First-principles data

Crystal & Case & Method & Remark & Result \\
\hline
amorphous SiO2 with 4.1 OH per nm² & reaction O-[C4H12NSi]* + CoCp2 → O-Co(C5H5)* + [C4H12NSi]C5H5 (CoCp2 = bis(cyclopentadienyl)cobalt) at a full inhibitor layer of bis(dimethylamino)dimethylsilane (bound by SiMe2(NMe2)2 + H* → SiC4H12N* + C2H7N; 2.1 per nm²), less one molecule per cell,, 1.45 nm² cell & HSE06-D3(BJ)//r²SCAN+rVV10 & not checked against measurements; from a constrained structure, not a true saddle; one patch of a glass that a learned potential made; the reference layer relaxed to a lower form; the slab has a lower form & transition-state energy referenced to the reactants at infinite separation 2.82 eV; activation energy Ea referenced to the adsorbed state 3.58 eV \\
amorphous SiN:H network in which H makes up 20% of the atoms (Si₄₄N₆₂H₂₆ cell) & reaction Si-N + CH3OH → Si-OCH3 + H-N of one molecule with one Si-N bond, at one 1.79 Å bond picked for a low transition state, with the attacked Si bonded to 1 H and 3 N, and the leaving N to 1 H and 2 Si at angles of 119° and 126° to the bond & rev-vdW-DF2 on r²SCAN+rVV10 geometries & barely checked against measurements; the glass is a bond-switching model; probably about 0.2 eV too low, to judge by coupled cluster on molecules; includes a lasting rearrangement of the glass & TS energy (relative to the isolated molecule and bare glass) 0.31 eV \\
GeO₂ in non-crystalline form & reaction Ge-O + H2O → Ge-OH + H-O of one molecule with one Ge-O bond, single 1.75 Å bond picked for low TS energy, attacked Ge 4-fold coordinated by O, leaving O 2-fold coordinated by Ge, bond angle at that O 126° & PBE0-D3(BJ) on r²SCAN+rVV10 geometries & barely checked against measurements; a learned potential made the glass; probably about 0.2 eV too low, to judge by coupled cluster on molecules & TS energy (relative to the isolated molecule and bare glass) 0.03 eV; energy barrier relative to the most stable pre-reaction complex at the bond 0.64 eV \\
clean Ru(0001) & reaction HfCp(NMe2)3 → Hf(C5H5)(NMe2)2* + NMe2* (HfCp(NMe2)3 = (cyclopentadienyl)tris(dimethylamido)hafnium) at a full inhibitor layer of aniline (bound by aniline → C6H6N* + ½ H2; 1.9 per nm²), 1.57 nm² surface unit cell & r²SCAN+rVV10 & not checked against measurements; an unconfirmed saddle & transition-state energy referenced to the reactants at infinite separation 1.16 eV; activation energy Ea referenced to the adsorbed state 2.32 eV; increase in TS energy caused by the inhibitor, relative to the uninhibited surface, each at its best site 3.65 eV \\
amorphous Al2O3 with 7.2 OH per nm² & reaction O-[C2H5]* + MoCl5 → O-MoCl4* + [C2H5]Cl at a full inhibitor layer of iodoethane (bound by EtI + H* → C2H5* + HI; 4.5 per nm²), 1.11 nm² cell & optB88-vdW//r²SCAN+rVV10 & not checked against measurements; from a constrained structure, not a true saddle; one patch of a glass that a learned potential made; the slab has a lower form & transition-state energy referenced to the reactants at infinite separation 1.43 eV; activation energy Ea referenced to the adsorbed state 2.85 eV \\
TiN(111) with a full monolayer of O at the next-layer N lattice sites and 1/3 ML H bonded to O & reaction O-H* + MoOF4 → O-MoOF3* + HF, 0.93 nm² surface unit cell & optB88-vdW//r²SCAN+rVV10 & r2SCAN+rVV10 missed its lab check on barriers & transition-state energy referenced to the reactants at infinite separation -1.15 eV \\
hydroxylated monoclinic ZrO2(-111), with 4.5 bridging OH per nm² & reaction O-H* + MoOCl4 → O-MoOCl3* + HCl, 1.33 nm² cell & ωB97M-V//r²SCAN+rVV10 & r2SCAN+rVV10 missed its lab check on barriers; a lower path may exist & transition-state energy referenced to the reactants at infinite separation -2.04 eV \\
clean Pt(111) & reaction MoF6 → MoF5* + F*, 1.07 nm² surface unit cell & RPBE//r²SCAN+rVV10 & r2SCAN+rVV10 missed its lab check on barriers; a higher saddle may lie on the way; its electronic state is in doubt & transition-state energy referenced to the reactants at infinite separation 1.90 eV \\